crystal & case & theory & remark & result \\
\hline
bixbyite (Ia-3) In₂O₃ with a hydroxylated (111) face carrying bridging OH at an areal density of 3.4 nm⁻² & Br atom (bonded to In of the surface; accepting an H bond from O) of reacted HBr (split into Br (on In) and H (on O)), surface coverage 0.56 nm⁻² & r2SCAN ΔSCF on r2SCAN+rVV10 geometries & not checked against measurements; other products may be lower & Br 3d5/2 core-level shift (CLS) from the line of Br bound to H in gas-phase HBr -4.36 eV; initial-state contribution to the Br 3d5/2 core-level shift relative to Br bonded to H in gas-phase HBr -1.94 eV; final-state contribution to the Br 3d5/2 core-level shift relative to Br bonded to H in gas-phase HBr -2.42 eV \\
hydroxylated α-Al2O3(0001), with 15.3 bridging OH per nm² & Br atom (in AlBr2; bonded to Al; accepting an H bond from O; one of 2 alike) of the adsorbed product of the step O-H* + AlBr3 → O-AlBr2* + HBr, coverage 0.73 per nm² & PBEsol ΔSCF on r2SCAN+rVV10 geometries & not checked against measurements; the product may have lower forms & Br 3d5/2 core-level shift (CLS) from the line of Br bound to Al in gas-phase AlBr₃ -3.80 eV \\
bare Co(0001) & Br atom (in BrSi; bonded to Si) of reacted SiBr4 (split into BrSi (on Co) and 3 × Br (on Co)), coverage 1.19 per nm² & RPBE ΔSCF on r2SCAN+rVV10 geometries & not checked against measurements; other products may be lower & Br 3d5/2 binding energy shift relative to Br bonded to Si in gas-phase SiBr₄ (work function of the adsorbate-free surface added) -2.26 eV \\
hydroxylated (-111) surface of monoclinic HfO₂ (2.3 terminal OH/nm², 2.3 bridging OH/nm², 2.3 H₂O/nm²) & Br atom (bonded to Hf of the surface; accepting 2 H bonds from O) of reacted HBr (split into Br (on Hf) and H (on O)), surface coverage 0.76 nm⁻² & PBEsol ΔSCF on r2SCAN+rVV10 geometries & not checked against measurements; other products may be lower & Br 3d5/2 core-level shift (CLS) from the line of Br bound to H in gas-phase HBr -3.98 eV \\
bare monoclinic ZrO2(-111) & Br atom (in Br3Si; bonded to Si; one of 2 alike) of reacted SiBr4 (split into Br3Si (on O and Zr) and Br (on Zr)), coverage 0.75 per nm² & HSE06 ΔSCF on r2SCAN+rVV10 geometries & not checked against measurements; other products may be lower & Br 3d5/2 core-level shift (CLS) from the line of Br bound to Si in gas-phase SiBr₄ -0.75 eV \\
SiO₂(101) (α-cristobalite, single SiOH: 4.9 nm⁻²) & Br atom (in BrHOSb; bonded to Sb) of the adsorbed product of the step O-SbBr2* + H2O → O-SbBr(OH)* + HBr (earlier: SbBr3 binds at O-H and loses Br as HBr), surface coverage 0.61 nm⁻² & r2SCAN ΔSCF on r2SCAN+rVV10 geometries & not checked against measurements; the product may have lower forms; less sure, as electrons probably drifted into a level that the hole pulls down & Br 3d5/2 core-level shift (CLS) from the line of Br bound to Sb in gas-phase SbBr₃ -0.14 eV; final-state contribution to the Br 3d5/2 core-level shift relative to Br bonded to Sb in gas-phase SbBr₃ -0.44 eV \\